Simulation summary

When BaPb3 (R-3m) is calculated with DFT-PBE, the near-Fermi-level density of states (DOS, window half-width ≈ 0.4 eV) is 0.471 states/eV per atom.
When the (001) surface of Ta3V2C5 (Immm) (7.7 Å film) is calculated with DFT-PBEsol, the surface energy per unit area is 3.83 J/m^2.